Computed values

Q: What does DFT-PBE give for Be3Mn4Si3O12S [P-43n]?
A: The lattice constant a is 8.307 Å.
In experiments on Be3Mn4Si3O12S (P-43n), a = 8.294 Å (helvine).